We ran r2SCAN + Kubo-Greenwood on PBEsol geometries on amorphous NiAl (melt-quenched, atoms at rest) (remark: this method missed its lab check on glasses; a learned potential made the glass) and found that its residual resistivity is 95.2 μΩ·cm.
We ran PBE0-D3(BJ)/SMD//B3LYP-D4 on rupture of the Ge–Si linkage of Ge(SiH3)(OH)2-SiH3 (a molecular model of SiGe) on attack by HF together with CH3COOH in water (3 more waters included explicitly, 1 mol dm⁻³ etchant with its components already associated, proceeds associatively) (remark: this method missed its lab check; ωB97M-V's barriers for Ge and SiGe are far above those from measured etch rates) and found that its effective activation Gibbs energy at 25 °C (maximum rise above the lowest preceding minimum, reactants included) is 139.8 kJ mol⁻¹ and its common logarithm of the transition-state theory (TST) rate per bond per second with 1 molar pre-associated etchant at 25 °C is -11.7.
When the polar AbA BcB configuration of parallel bilayer WSe2 (registry given bottom first, anions in caps, symmetric dual-gate FET doping, electronic T = 300 K, frozen ions) is calculated with rev-vdW-DF2 (remark: not checked against measurements; rough if the carriers fill a light pocket), the height of the Fermi level above the top of the valence band at 3×10¹³ holes per square centimeter is -45 meV, the height of the Fermi level above the top of the valence band at 1×10¹³ holes per square centimeter is 2 meV, the height of the Fermi level above the top of the valence band at 0.3×10¹³ holes per square centimeter is 40 meV, the Fermi level relative to the conduction band minimum at an electron density of 0.3×10¹³ cm⁻² is -69 meV, the Fermi level relative to the conduction band minimum at an electron density of 1×10¹³ cm⁻² is -36 meV and the Fermi level relative to the conduction band minimum at an electron density of 3×10¹³ cm⁻² is -1 meV.
When the bound vacancy–oxygen pair in cubic V in Im-3m (equilibrium vacancies, 1 bar O2, compound formation excluded) is calculated with PBEsol on rescaled r2SCAN geometries (remark: not checked against measurements; run without spin, though r2SCAN would give the crystal moments; beyond the dilute limit, so only a formal value), the log10 of the oxygen solubility (atoms per host atom) at 100 °C is 29.0, the log10 of the oxygen solubility (atoms per host atom) at 400 °C is 14.3 and the log10 of the oxygen solubility (atoms per host atom) at 800 °C is 7.5.